First-principles data

compound; space group; case; functional; remark; result
W-Mn-Pd compound WMnPd14; P4/mmm, #123; neutral Pd vacancy (VPd) (site 4 of 5), 32-atom cell; r2SCAN; -; "density of states within about 0.4 eV of the Fermi level 0.926 states/eV per atom; spin polarisation near the Fermi level -1.81 %; net spin moment of the cell 8.935 μB; largest spin moment on one atom 4.229 μB"
Ba-Sr-Ca compound Ba5Sr4Ca4; P-1, #2; neutral Ba vacancy (VBa) (site 1 of 3), 26-atom cell; r2SCAN; -; density of states within about 0.4 eV of the Fermi level 1.428 states/eV per atom
ordered PbS0.5Se0.25Te0.25; R-3m, #166; Ga at the Pb position (GaPb) (next to 3 S and 3 Se), 1 in 16; r2SCAN+SOC; doubtful: this method may have relaxed the cell to another structure than the given one; substitution energy 0.65 eV
GaAl2Sb3; Cc; (010) surface, 13.0 Å film; HISS+SOC; doubtful: it includes the strain energy of another functional's geometry; surface energy 0.64 J/m2
Pt-Ni-Cu-Al compound PtNiCu2Al6; P3m1, #156; neutral Al vacancy (VAl) (site 3 of 6), 30-atom cell, from the pure elements; SevenNet-0 (machine-learned potential); -; formation energy 1.26 eV
Ta-Ni compound Ta3Ni; Pm-3n, #223; Fe at the Ni position (FeNi), 1 in 8; optPBE-vdW; -; density of states within about 0.4 eV of the Fermi level 0.952 states/eV per atom
Rb2TiBr2Cl4; I4/mmm, #139; -; r2SCAN; -; elastic Debye temperature 166.0 K
Re2SeTe3; P-1; neutral Re-on-Se antisite, 36-atom cell, from the pure elements; rVV10; doubtful; formation energy 5.30 eV